First-principles data

formula & symmetry & functional & remark & result \\
\hline
Ba2PtO3 & Immm & r²SCAN & - & single-crystal elastic constant C44 42.2 GPa; single-crystal elastic constant C55 35.5 GPa; single-crystal elastic constant C66 40.6 GPa \\
Y4Rh3Au & P4/mmm & r²SCAN & - & plasma frequency 5.34 eV; Fermi-surface rms average of vF 6.09 ×10⁵ m/s; ρλ 12.0 ×10⁻¹⁶ Ω m²; lowest plasma frequency ωp 4.88 eV; maximum plasma frequency 5.56 eV; electrical resistivity times electron mean free path (ρ·λ) for transport along the best axis 11.7 ×10⁻¹⁶ Ω m² \\
ZnC4N6 (zinc dicyanamide) & Pnma & r2SCAN+rVV10 & - & in-plane conduction-band effective mass 1.2 mₑ; conduction-band density-of-states effective mass 3.8 mₑ; conduction band effective density of states Nc at 300 K 1.8e+20 per cm³; spacing of the two lowest CBs 0.00 eV; mh* 9.8 mₑ; in-plane hole effective mass 6.8 mₑ \\
Ca2Cu17 & R-3m & r²SCAN & - & ε2^inter(3 eV) 9.2; ε2^inter(5 eV) 4.3 \\
Ni3PtO & Pm-3m & r²SCAN & - & ħω_p (intraband, unscreened) 3.95 eV; plasmonic figure of merit −ε′/ε″ at 633 nm 0.30; αs (opaque sample) 40 %; visible light transmittance of a 10 nm film 27 %; mean ε2 over 800–2500 nm (interband only, no Drude term) 39 \\
C7H11NO4S & P-1 & r2SCAN+rVV10 & - & mean atoms-in-molecules (AIM) basin volume for C 10.4 Å³; mean atoms-in-molecules (AIM) basin volume for H 4.4 Å³; mean atoms-in-molecules (AIM) basin volume for O 17.3 Å³; mean atoms-in-molecules (AIM) basin volume for N 12.8 Å³; mean atoms-in-molecules (AIM) basin volume for S 5.0 Å³ \\
Hf2PtAl2 & P4/mbm & r²SCAN & - & DOS at EF 0.32 per eV per atom \\
NaPb2MnF11 & C2/m & r2SCAN+U & - & effective mass of holes in the c direction 1.5 mₑ \\
Nd4GeO8 & Pnma & HSE06 & 4f levels left out & theoretical minimum direct band gap 5.16 eV \\
YMg11Rh & C2/m & r²SCAN & - & position of the reflectivity dip 570 nm; reflectance at the dip 65 % \\
CsCu3MnSe4 & P2_1/m & r²SCAN & - & N_3d(EF) of Cu in states/(eV·Cu atom) 0.23; N_3d(EF) of Mn in states/(eV·Mn atom) 0.37; N_4p(EF) of Se in states/(eV·Se atom) 0.41 \\
C22H26CdN4O6 & C2 & r2SCAN with spin–orbit coupling & - & energy separation of the spin-split valence bands 0.00 meV; energy separation of the spin-split conduction bands 0.00 meV \\